{"formula": "Sc₅RhGa₄(1 0 1) slab", "sg": "P4/mmm", "case": "slab thickness = 12.9 Å", "xc": "DFT-HSE06", "remark": "doubtful", "electronic DOS in a window of about ±0.2 eV centered on the Fermi energy [states/eV per atom]": 0.325}
{"formula": "CdZn₃S₃Se", "sg": "P3m1", "case": "Mg on the Cd site (Mg_Cd) (next to 4 S), 1/8 substitution", "xc": "DFT-r2SCAN", "unit-cell parameter a [Å]": 3.921, "lattice parameter c [Å]": 25.98, "average distance from the dopant site to its 4 nearest neighbors [Å]": 2.419, "atomic volume change ΔΩ/Ω_0 [%]": -0.365}
{"formula": "Ba₅La₃S₈", "sg": "R3̄m", "case": "Sr on the Ba site (Sr_Ba) (site 2 of 3), 1/10 substitution", "xc": "DFT-PBEsol", "substitutional energy [eV]": -0.22}
{"formula": "LuTlPo2", "sg": "R-3m", "case": "(11-20) surface, 13.2 Å film", "xc": "DFT-PBEsol", "ionization potential (IP) [eV]": 4.16}
{"formula": "Zr₅Pb₃", "sg": "P6₃/mcm", "case": "neutral Pb on the Zr site (Pb_Zr) (5-fold site), calculated in a cell of 32 atoms", "xc": "DFT-HSE06", "electronic DOS in a window of about ±0.4 eV centered on the Fermi energy [states/eV per atom]": 0.513}
{"formula": "Ti₂ZnGe₃", "case": "film, in (110) orientation,, thickness t ≈ 8 Å (ordered-cell indices)", "xc": "HISS", "calculated E_gap [eV]": 0.00}
{"formula": "TaCo2", "sg": "Fd-3m", "case": "Sn substituting for Co, 1 in 16", "xc": "DFT-PBEsol", "electronic DOS in a window of about ±0.4 eV centered on the Fermi energy [states/eV per atom]": 1.336, "net spin magnetisation per cell [Bohr magnetons]": 0.000, "highest spin moment of any atom [Bohr magnetons]": 0.000}
{"formula": "Sc₅AuCu₄(1 1 0) slab", "sg": "P4/mmm", "case": "slab thickness = 9.2 Å", "xc": "DFT-r2SCAN", "average nearest-neighbor distance ⟨d_NN⟩ [Å]": 2.659, "film thickness t from the outermost nuclear positions [Å]": 7.217, "shortest interatomic distance [Å]": 2.620}